First-principles data

We ran r2SCAN+U on the (10-11) surface of 9R-BaMnO3 in R-3m and found that its E_surf is 0.87 J/m2. We ran DFT-r2SCAN on the (100) surface of BaSrZrSnO6 in F-43m and found that its E_surf is 1.20 J/m2.